| crystal | system | theory | remark | result |
|---|---|---|---|---|
| reaction Ru(EtCp)(dmpd)(g) + 4 CH3CH(CH3)OH(g) → Ru(s) + 4 CH3C(CH3)O(g) + 7 C2H4(g) | dmpd: 2,4-dimethylpentadienyl | rev-vdW-DF2 | this method missed its lab check, putting depositions too far uphill | electronic energy of reaction 5.29 eV; reaction free energy ΔG(T = 200 °C, pi = 1 bar for each gas) -0.56 eV; reaction free energy ΔG(T = 300 °C, pi = 1 bar for each gas) -1.63 eV; reaction free energy ΔG(T = 400 °C, pi = 1 bar for each gas) -2.69 eV |
| β-Si3N4(0001) substrate with reactive-site densities of 6.0 NH2/nm² and 6.0 NH/nm² | reaction N-H* + SiMe3Cl → N-SiMe2Cl* + CH4 (first ligand exchange), 1.50 nm² supercell | transition-state theory on HSE06-D3(BJ)//r2SCAN+rVV10 | r2SCAN+rVV10 missed its lab check on barriers; a higher saddle may lie on the way | log10(rate/s⁻¹) per free site from the gas at 1 Torr, 100 °C -23.1; log10(rate/s⁻¹) per free site from the gas at 1 Torr, 200 °C -18.4; log10(rate/s⁻¹) per free site from the gas at 1 Torr, 300 °C -15.2; log10(rate/s⁻¹) per free site from the gas at 1 Torr, 400 °C -13.0; log10 of the rate coefficient in s⁻¹ for crossing the barrier out of the adsorbed state at 100 °C -17.8; log10 of the rate coefficient in s⁻¹ for crossing the barrier out of the adsorbed state at 200 °C -11.7 |